## a-InGaZnO4 (6.9 OH/nm²), band of the W-F stretch of F bonded to W (mixed with the bend of OH bonded to two Zn; the lower in wavenumber of 2 such; one mode per cell) at the reacting site before the step O-H* + O-WF5* → (O)2WF4* + HF (earlier: WF6 binds at O-H and loses F as HF), 1.2 nm² cell
rev-vdW-DF2 results
remark: not checked against measurements; one small patch, and a learned potential made the glass
infrared intensity (per cell, field normal to the surface): 13 km/mol

## glassy TiSi2O6, one Xe atom
r2SCAN+rVV10 results
remark: not checked against measurements; a learned potential made the glass; in some cells counted from a lower form of the glass
barrier to diffusion (highest point of the easiest path through the glass, relative to the lowest site, median over 5 cells): 2.93 eV
barrier to diffusion with zero-point energy (highest point of the easiest path through the glass, relative to the lowest site, median over 5 cells): 2.94 eV

## monoclinic HfO2 (P21/c, #14), Sn-Ca pair (Sn_{Hf}–Ca_{Hf}), charge -1, spin 1/2, about C1 symmetry, nucleus: Hf with 7 O at 1.98 to 2.32 Å, 2.09 Å from the atom with the most spin
r2SCAN on HSE06 geometries results
remark: this charge is never the stable one; the isotropic part lacks core polarization
isotropic ¹⁷⁷Hf hyperfine coupling a: -20.7 MHz
axial ¹⁷⁷Hf hyperfine coupling b (A∥ = a + 2b): 0.98 MHz

## OH-terminated α-cristobalite SiO2(101) with 4.9 single Si-OH groups per nm², band of the O-H stretch of hydrogen-bonded OH bonded to Hf and Si (one mode per cell) at the reacting site before the step O-HfI3* + NH3 → O-HfI2(NH2)* + HI (earlier: HfI4 binds at O-H and loses I as HI), 1.6 nm² cell
r2SCAN+rVV10 results
remark: not checked against measurements
infrared intensity (per cell, field normal to the surface): 2.0 km/mol